Simulation summary

1. Ga4N3As (Cm): HSE06 calculated VBM–CBM gap 0.00 eV
2. Ni₄Al₃Ge (Im3̄m): HSE06 vL (polycrystal) 6.327 km/s, aggregate shear-wave velocity VS 3.280 km/s, ΘD (elastic) 480.2 K
3. In₆PSb₅ (C222): HSE06 calculated VBM–CBM gap 0.31 eV
4. CaTe₂ (I4/mcm): r2SCAN K0 39 GPa